Simulation summary

Task: estimate the PBEsol result for the (100) surface of Cs2MgI4 in I4/mmm (8.7 Å film).
Answer: surface energy 0.14 J/m2

Task: estimate the HSE06 result for the (100) face of Y2Au2Pb in P42/mnm (slab thickness = 7.9 Å).
Answer: work function 3.56 eV